DFT results

Calculations on tin at the antimony position (SnSb) in Sr4Bi2Sb [I-42d] (1 in 4) with HSE yield a density of electronic states g(E) within roughly 0.4 eV on either side of the Fermi level of 0.425 states/eV per atom. Calculations on a neutral Al vacancy (site 2 of 3) in La2Au3Al4Ge [P-4m2] (30-atom cell) with HSE yield a density of electronic states g(E) within roughly 0.4 eV on either side of the Fermi level of 0.373 states/eV per atom.